Calculated properties

Q: What does r2SCAN+rVV10 give for Al4 Cr1 H5 O10 [P2₁/m, #11]?
A: The formation energy from the elements is -2.41 eV per atom.

Q: What does DFT (r2SCAN) give for SrTiN2 [P4/nmm]?
A: The formation energy from the elements is -1.59 eV per atom.

Q: What does r2SCAN+rVV10 give for Ca1 Cl6 Cs2 Ge1 [Fm3̄m, #225]?
A: The formation energy from the elements is -2.12 eV per atom.

Task: estimate the DFT (r2SCAN) result for Co1 Sn1 Zr1 [P6̄2m, #189].
Answer: formation energy from the elements -0.44 eV per atom

Q: What does DFT (PBEsol) give for hafnium monohydride (HfH) [P3̄m1, #164]?
A: The formation energy from the elements is -0.37 eV per atom.

Task: estimate the r2SCAN+rVV10 result for KNaBeI4 [Pnma].
Answer: formation energy from the elements -1.17 eV per atom

Q: What does r2SCAN+rVV10 give for Br1 Mn1 S2 Sb1 [C2/m, #12]?
A: The formation energy from the elements is -0.78 eV per atom.

Q: What does r2SCAN+rVV10 give for Bi3 Cs1 S5 [Pnma, #62]?
A: The formation energy from the elements is -0.67 eV per atom.

Q: What does DFT (r2SCAN) give for B2 K3 O6 Sc1 [P3̄m1, #164]?
A: The formation energy from the elements is -2.67 eV per atom.

Task: estimate the DFT (r2SCAN) result for Cd1 Ir2 O6 Pd1 [Cmmm, #65].
Answer: formation energy from the elements -0.92 eV per atom

Task: estimate the DFT (r2SCAN) result for Mg1 Sc3 [P6₃/mmc, #194].
Answer: formation energy from the elements 0.01 eV per atom

Task: estimate the r2SCAN+rVV10 result for Sn2 Te5 Th1 Tl2 [C2/m, #12].
Answer: formation energy from the elements -0.64 eV per atom

Task: estimate the HSE06+D3 result for Al2 Sb2 Sn1 [Pnma, #62].
Answer: formation energy from the elements -0.10 eV per atom

Q: What does DFT (r2SCAN) give for YPtSi [P-6m2]?
A: The formation energy from the elements is -1.25 eV per atom.

Task: estimate the r2SCAN+rVV10 result for In2Te2Se [Cc].
Answer: formation energy from the elements -0.49 eV per atom

Q: What does DFT (r2SCAN) give for As1 Ba1 Co2 Ge1 [I4mm, #107]?
A: The formation energy from the elements is -0.48 eV per atom.

Q: What does DFT (r2SCAN) give for LaZnSi [P-6m2]?
A: The formation energy from the elements is -0.71 eV per atom.

Task: estimate the DFT (r2SCAN) result for half-Heusler LiMgP [F-43m].
Answer: formation energy from the elements -0.53 eV per atom

Q: What does DFT (r2SCAN) give for Ge3 Sc4 [I4̄3d, #220]?
A: The formation energy from the elements is -0.93 eV per atom.

In the lab, Ga2O3 (monoclinic, C2/m) shows a formation enthalpy of -1089.1 kJ/mol, or -2.2576 eV/atom (298 K).
Q: What does DFT (r2SCAN) give for gallium sesquioxide (Ga₂O₃) [Cc, #9]?
A: The formation energy from the elements is -1.95 eV per atom.

Q: What does DFT (r2SCAN) give for Cl6 Cs2 Ge1 Pb1 [R3, #146]?
A: The formation energy from the elements is -1.64 eV per atom.

Q: What does DFT (r2SCAN) give for Ca8 F12 O40 Si19 [P1, #1]?
A: The formation energy from the elements is -3.28 eV per atom.

In the lab, Na2B6O10 (phase not stated) shows a formation enthalpy of -1101.4 kcal/mol (298 K).
Task: estimate the r2SCAN+rVV10 result for sodium triborate (NaB₃O₅) [Cm, #8].
Answer: formation energy from the elements -2.55 eV per atom

Task: estimate the DFT (r2SCAN) result for KRhBi [P4/nmm].
Answer: formation energy from the elements -0.27 eV per atom